## GeNb3S6 (P63/mcm, hexagonal)
DFT-r2SCAN results
ρ(300 K) for 8 nm × 8 nm wire (r2SCAN, SOC-corrected where applicable): 82.3 micro-ohm cm
Drude relaxation time at 300 K (r2SCAN, with any spin-orbit correction): 10.1 fs
r2SCAN Ziman electron-phonon resistivity at 77 K, SOC-corrected where applicable: 12.60 micro-ohm cm
r2SCAN plasma energy including any spin-orbit correction: 2.33 eV
r2SCAN phonon-limited temperature coefficient of resistivity α at 300 K with any correction for spin-orbit coupling: 0.376 % per K
ρ_max/ρ_min over crystal directions: 15.43

## Cu3Si (copper silicide) (P63/mmc, hexagonal)
DFT-r2SCAN results
ρ(300 K) for 8 nm × 8 nm wire (r2SCAN, SOC-corrected where applicable): 14.1 micro-ohm cm
Drude relaxation time at 300 K (r2SCAN, with any spin-orbit correction): 14.7 fs
r2SCAN Ziman electron-phonon resistivity at 77 K, SOC-corrected where applicable: 0.81 micro-ohm cm
r2SCAN plasma energy including any spin-orbit correction: 7.41 eV
r2SCAN phonon-limited temperature coefficient of resistivity α at 300 K with any correction for spin-orbit coupling: 0.376 % per K
ρ_max/ρ_min over crystal directions: 1.18

## In2GeS (Cmcm)
r2SCAN+rVV10 results
ΔHf: -0.28 eV/atom

## Dy11Ni4In9 intermetallic (Cmmm, orthorhombic)
DFT-r2SCAN results
cell volume per atom: 23.3 Å3/atom

## Hf2PdSb3 (hafnium palladium antimonide) (P-4m2, tetragonal)
the Boltzmann equation for a metal (on r2SCAN's electron-phonon coupling, with PBEsol's spin-orbit correction) results
conduction-electron mean free path at 300 K calculated with r2SCAN plus any correction for spin-orbit interaction: 5.3 nm
electron-phonon resistivity ρe-ph at T = 300 K: 43.85 micro-ohm cm
ρ(300 K) for 8 nm × 8 nm wire (r2SCAN, SOC-corrected where applicable): 53.6 micro-ohm cm
Drude relaxation time at 300 K (r2SCAN, with any spin-orbit correction): 7.6 fs
r2SCAN electrical resistivity anisotropy ratio (max/min, including any SOC correction): 7.63
lowest principal value of ρe-ph at 300 K from r2SCAN with any correction for spin-orbit interaction: 31.15 micro-ohm cm

## ZnBe3Te4 (zinc beryllium telluride) (P-43m, cubic)
r2SCAN+rVV10 results
ρ: 5.24 g/cm^3
energy above the convex hull of competing phases: 16 meV per atom
cohesive energy of the solid: 3.37 eV/atom

## chalcopyrite CuGaS2 (I-42d)
DFT-HSE06 results
calculated smallest direct band-gap energy Eg,dir: 2.15 eV
observed: band gap 2.46 eV (single crystal, 110 K, direct, A transition, E parallel c, stoichiometric yellow crystal, reflection)

## LaMg6Sn2 intermetallic (P4/mmm, tetragonal), (102) surface
DFT-r2SCAN results
γ_surf: 0.70 J/m²

## Ba3Sb2P (P-62m, hexagonal), temperature: 600, carriers: electrons, doping: 19
DFT-r2SCAN results
AMSET n-type PF_best/PF_worst at 600 K and the optimal doping for the best axis: 198.6
maximum n-type thermoelectric figure of merit at 600 K for an assumed κL: 0.59
CBM deformation potential E_def: 2.8 eV
electronic relative permittivity εel provided to AMSET: 8.2
static relative permittivity supplied to AMSET: 13.3
effective PO phonon energy ħω_PO: 19 meV

## Sr2Al7Ge (strontium aluminum germanide) (P4mm, tetragonal)
DFT-r2SCAN results
net magnetization: 0.00 μ_B/atom

## Cu2TiO3 (copper titanium oxide) (Cmc21, orthorhombic)
DFT-r2SCAN results
shear elastic modulus: 12 GPa
elastic modulus (E): 32 GPa

## CdPo (F-43m)
DFT-HSE06 results
calculated smallest direct band-gap energy Eg,dir: 0.14 eV

## AcMgPb intermetallic (I4/mmm, tetragonal)
DFT-PBEsol results
net magnetization: 0.00 μ_B/atom

## Lu2NS (P63/mmc, hexagonal)
the Boltzmann equation for a metal (on r2SCAN's electron-phonon coupling, with PBEsol's spin-orbit correction) results
electron MFP at 300 K: 5.3 nm
electron-phonon resistivity ρe-ph at T = 300 K: 33.12 micro-ohm cm
ρ(300 K) for 8 nm × 8 nm wire (r2SCAN, SOC-corrected where applicable): 34.2 micro-ohm cm
Drude relaxation time at 300 K (r2SCAN, with any spin-orbit correction): 8.5 fs
r2SCAN electrical resistivity anisotropy ratio (max/min, including any SOC correction): 5.54
lowest principal value of ρe-ph at 300 K from r2SCAN with any correction for spin-orbit interaction: 24.07 micro-ohm cm

## Te4O9 (R-3, rhombohedral)
r2SCAN+rVV10 results
highest principal lattice thermal conductivity (LTC) at 300 K from an r2SCAN phonon BTE calculation: 3.67 W m-1 K-1

## Tm2GaSi (thulium gallium silicide) (P21/m, monoclinic)
DFT-r2SCAN results
remark: 4f levels left out
calculated energy gap: 0.00 eV

## MgPtO3 (magnesium platinum oxide) (R3c, rhombohedral)
DFT-HSE06 results
calculated energy gap: 2.82 eV

## LiGaTeS (Pna21, orthorhombic), temperature: 600, bands: hse06, carriers: electrons, doping: 19
AMSET without the carriers' screening of phonons (r2SCAN's bands fitted to HSE06's, with spin-orbit coupling) results
n-type carrier mobility at 600 K computed with AMSET: 6 cm² V⁻¹ s⁻¹
AMSET electron mobility along the second-best axis at 600 K: 6 cm² V⁻¹ s⁻¹
ratio of POP to total scattering rate for electrons in the pristine crystal at T = 600 K: 90 %
Fröhlich scattering rate for electrons in the pristine material at 600 K: 256.4 per ps
AMSET-calculated mobility at 600 K for an electron concentration of 10¹⁹ cm⁻³: 5 cm² V⁻¹ s⁻¹
AMSET n-type conductivity at 600 K for n = 10¹⁹ cm⁻³: 7 S/cm

## BaAgIn2Sn intermetallic (I4mm, tetragonal), (103) surface
DFT-r2SCAN results
γ_surf: 0.65 J/m²

## murdochite-type Ni6MnO8 (Fm-3m, cubic), start: r²SCAN
G0W0 from r2SCAN results
r2SCAN+G0W0 band gap: 2.83 eV
smallest same-spin direct gap from G0W0 on top of r²SCAN: 2.90 eV
splitting between majority- and minority-spin conduction band minima in r²SCAN-based G0W0: 0.43 eV
valence band edge spin splitting (G0W0 on r2SCAN): 0.04 eV

## CdAlSbTe (Cc, monoclinic)
HSEsol results
ΔHf: -0.36 eV/atom

## LiCu5I6 (lithium copper iodide) (P3m1, trigonal)
r2SCAN+rVV10 results
ΔHf: -0.36 eV/atom

## ErZn2 intermetallic (Imma, orthorhombic)
DFT-r2SCAN results
phonon-limited resistivity at 300 K along the most conductive direction (r2SCAN): 21.82 micro-ohm cm

## orthorhombic perovskite TmRhO3
r2SCAN+rVV10 results
ΔHf: -2.57 eV/atom

## Ti3CN2 (C2/m)
DFT-r2SCAN results
net magnetization: 0.00 μ_B/atom

## Rb3BP2 (C2/c, monoclinic)
DFT-r2SCAN results
net magnetization: 0.00 μ_B/atom

## ZrMoN2 (zirconium molybdenum nitride) (P63/mmc, hexagonal), temperature: 300
Boltzmann equation in the hybrid HSE06 results
remark: without scattering by electrons; metallic, and in good metals electrons carry most of the heat; the lattice part leaves out scattering by electrons, so may be too high
average κL at 300 K (HSE06, BTE): 67.34 W m-1 K-1
κL along the lowest-κL direction (HSE06, 300 K): 41.43 W m-1 K-1
lattice thermal conductivity anisotropy ratio κ_max/κ_min at 300 K (BTE, HSE06): 1.94

## Cu2Al2Te3Se (C2, monoclinic)
r2SCAN+rVV10 results
calculated EP at the smallest direct gap: 1.58 eV

## MgAg5Zn4 intermetallic (P4/mmm, tetragonal)
Boltzmann equation in r2SCAN results
mean relative phonon linewidth at 300 K (r2SCAN): 10.5 %

## Sc5Se4S (I4/m)
DFT-PBEsol results
shear elastic modulus: 46 GPa
elastic modulus (E): 118 GPa

## ScAlO3 (scandium aluminum oxide) (P63cm, hexagonal), (21-30) surface
DFT-r2SCAN results
γ_surf: 1.42 J/m²

## AlSiCN (Pmn21, orthorhombic), temperature: 900, bands: hse06, carriers: holes, doping: 19
AMSET without the carriers' screening of phonons (r2SCAN's bands fitted to HSE06's, with spin-orbit coupling) results
S (AMSET, p = 10¹⁹ cm⁻³, T = 900 K): 429 uV/K
(S²σ)_max for hole doping (AMSET, T = 900 K): 9.4 μW/(cm K²)
maximum p-type power factor along the best axis at 900 K from AMSET: 17.1 μW/(cm K²)
AMSET peak σS² along the most favorable axis divided by σS² along the least favorable axis at equal p-type doping and 900 K: 22.1
maximum p-type thermoelectric figure of merit at 900 K (assumed κL): 0.52